DFT results

tetragonal HfO4Si [I41/amd], P_Si, defect charge -1, Cs point symmetry by HSE06 at r2SCAN's lattice => mean separation of the defect's phosphorus atom from 3 neighbouring oxygen atoms 1.578 Å